Calculated properties

r2SCAN on HSE06 geometries predicts that a Co substitutional on Si (Co(Si)) in 3C-carborundum (F-43m) (3C polytype, charge -1, spin 2, about D2d symmetry, nucleus: Si with 4 C at 1.88 to 1.89 Å, 6.16 Å from the atom with the most spin, mean of 4 alike) (remark: the isotropic part lacks core polarization) has an isotropic hyperfine interaction with the ²⁹Si nucleus of -0.59 MHz and a silicon-29 dipolar hyperfine coupling constant (A∥ − A_iso)/2 of -0.17 MHz.
PBEsol on HSE06 geometries predicts that the Ga–Te complex (Ga(Si)–Te(Si)) in diamond cubic elemental silicon (charge 0, spin 1/2, about C3v symmetry, nucleus: Si with 4 Si at 2.35 to 2.36 Å, 3.65 Å from the atom with the most spin, mean of 6 alike) (remark: the cell is far too small for this state; sensitive to the k-mesh; the isotropic part lacks core polarization) has an isotropic hyperfine interaction with the ²⁹Si nucleus of -8.31 MHz and a silicon-29 dipolar hyperfine coupling constant (A∥ − A_iso)/2 of -0.36 MHz.